Simulation summary

At the r2SCAN level, an In atom (with a share of the trapped electrons; neighbours O at 2.02, 2.09 and 2.23 Å; nearest metal Ga at 2.69 Å; 1.57 Å from the defect) at an O vacancy holding one H (charge -1; as H on metal; the missing O was bonded to 3 In and 1 Ga; nearest metals In at 1.6 Å, Ga at 1.7 Å, In at 2.4 Å, In at 2.4 Å and Ga at 3.6 Å) in amorphous ternary oxide containing indium and gallium in a mole ratio of 1 to 1 (remark: a learned potential made the glass; metals trap two of the electrons, and in HSE06 such forms are almost never as stable as charge +1) shows a change in s-orbital occupation in the atomic sphere relative to the same atom in the defect-free structure of 0.12.
According to r2SCAN, an In atom (with a share of the trapped electrons; neighbours O at 2.11, 2.16, 2.23 and 2.54 Å; nearest metal In at 2.87 Å; 1.7 Å from the defect) at an O vacancy (charge 0; the missing O was bonded to 3 In; nearest metals In at 1.7 Å, In at 2.1 Å, In at 3.4 Å, In at 3.6 Å and In at 3.8 Å) in amorphous ternary oxide containing indium and zinc in a mole ratio of 2 to 1 (remark: a learned potential made the glass; it may ionize in a larger cell) has a change in s-orbital occupation in the atomic sphere relative to the same atom in the defect-free structure of 0.16.